Simulation summary

Er in place of Ni at the interface of NiSi(010) on Si(001), 0.84×10¹⁴ per cm²
functional: DFT-r2SCAN
remark: another sort of site lies lower; an idealized interface; this method failed its lab check
segregation energy (from the interior of NiSi): -1.88 eV
shift of the electron barrier (doped less clean): -0.06 eV

cubic LaCd(100)/defect chalcopyrite ZnAl₂Te₄(100) junction
functional: r2SCAN+rVV10
shortest distance across: 2.95 Å
interface dipole: -1.98 eV

D03 Fe₃Si(111)/tetragonal Ga₂Te₅(100) junction
functional: r2SCAN+rVV10
shortest distance across: 2.40 Å
interface dipole: -1.02 eV

Fm-3m BaF2(111) on Fm-3m Ag(111)
functional: r2SCAN+rVV10
remark: this method missed its lab check
static permittivity of the film's bulk crystal along the normal: 7.33
electronic permittivity of the film's bulk crystal along the normal: 2.30

fcc Au(110)/cubic Sc₂O₃(110) junction
functional: r2SCAN+rVV10
remark: this method failed a lab check: work of separation
work of separation: 0.96 J/m²

CoAl(110) on ZrC(001) (rock salt type)
functional: r2SCAN+rVV10
work of separation: 2.61 J/m²
work of adhesion (at most twice the metal's surface energy): 2.61 J/m²
contact angle: 91 degrees
spacing: 2.11 Å

α2-Ti₃Al(0001)/rhombohedral AlF₃(10-11) interface
functional: r2SCAN+rVV10 with HSE06 band edges
remark: this method failed a lab check: a barrier's change between two metals on one substrate
electron barrier: 2.90 eV
hole barrier: 7.84 eV

CrB on InP(001)
functional: r2SCAN with HSE06 band edges
remark: this method failed its lab check
electron barrier: 0.17 eV
hole barrier: 1.17 eV

cubic InSb(110)/antifluorite Na₂O(110)
functional: r2SCAN+rVV10 with HSE06 band edges
valence offset (film less substrate): 2.04 eV
conduction offset (film less substrate): -1.47 eV

As_Si substitutional impurity at the Sc₃Si₅(11-20)∥Si(001) interface, 0.56 x 10^14 cm^-2
functional: DFT-r2SCAN
remark: an idealized interface; this method failed its lab check
segregation energy (from the interior of Si): -1.16 eV
segregation energy (from the interior of Sc3Si5): -0.42 eV
shift of the electron barrier (doped less clean): 0.04 eV

Pm-3m HfRu(100) on R-3m AgInO2(01-12)
functional: r2SCAN+rVV10 with HSE06 band edges
remark: this method failed a lab check: a barrier's change between two metals on one substrate
electron barrier: -0.41 eV
hole barrier: 2.03 eV

cubic CoSi(100)/cubic GeTe(100) interface
functional: r2SCAN+rVV10 with HSE06 band edges
remark: this method failed a lab check: a barrier's change between two metals on one substrate
electron barrier: 0.39 eV
hole barrier: -0.11 eV

In₀.₆₈₇₅Ga₀.₃₁₂₅As₀.₈₁₂₅Sb₀.₁₈₇₅/InAs heterostructure on GaSb(110)
functional: HSE06 with spin–orbit coupling
electron barrier from the first layer into the second: -0.038 eV
hole barrier from the first layer into the second: 0.191 eV
theoretical first layer's gap: 0.101 eV
theoretical second layer's gap: 0.253 eV

hexagonal La(0001)/orthorhombic FeP₂(001) junction
functional: r2SCAN+rVV10
remark: this method failed a lab check: work of separation
work of separation: 3.49 J/m²

cubic CuBr(110)/tetragonal Ga₂AsP(112) [zincblende (110)], lattice match 2
functional: r2SCAN+rVV10 with dielectric-dependent hybrid r2SCAN band edges
remark: not checked against measurements
valence offset (film less substrate): -0.66 eV
conduction offset (film less substrate): 0.17 eV

L10 NbIr(100)/monoclinic La₂Si₂O₇(011) interface
functional: r2SCAN+rVV10 with HSE06 band edges
remark: this method failed a lab check: a barrier's change between two metals on one substrate
electron barrier: 2.24 eV
hole barrier: 4.71 eV

crystalline V₃Ru/Al₂O₃, with 2 O/nm² at the interface
functional: DFT-r2SCAN
remark: a learned potential made the glass; this method failed its lab check
effective work function: 4.024 eV

single-layer WS₂ contacted by HfSiS
functional: r2SCAN+rVV10
unrelaxed work of separation: 0.294 J/m²
spacing: 3.328 Å
work function of the contact: 4.782 eV
change of vacuum level on adding the sheet: 0.066 eV

Pnma SrRuO3(100) on P-43m Cu3TaSe4(110)
functional: r2SCAN+rVV10 with HSE06 band edges
remark: this method failed a lab check: a barrier's change between two metals on one substrate
electron barrier: 1.81 eV
hole barrier: 0.59 eV

monolayer antimonene on Ta(111)
functional: r2SCAN+rVV10
remark: the sheet didn't stay whole
unrelaxed work of separation: 4.906 J/m²
spacing: 1.123 Å
work function of the contact: 3.935 eV
change of vacuum level on adding the sheet: 0.668 eV

P-4m2 CdZnTe2(112) [zincblende (110)] on Ia-3 Y2O3(110)
functional: r2SCAN+rVV10 with HSE06 band edges
valence offset (film less substrate): 2.35 eV
conduction offset (film less substrate): -1.80 eV

TaAl3 on AlN(000-1)
functional: r2SCAN with HSE06 band edges
remark: this method failed its lab check
electron barrier: 1.65 eV
hole barrier: 3.96 eV

hexagonal BeO(10-10)/orthorhombic PdF₄(010) junction
functional: r2SCAN+rVV10
work of separation: 1.35 J/m²
shortest distance across: 1.63 Å
interface dipole: -3.18 eV

amorphous AlLaO3 on 4H-SiC
functional: dielectric-dependent PBE0
remark: a learned potential made the glass
theoretical insulator gap: 6.146 eV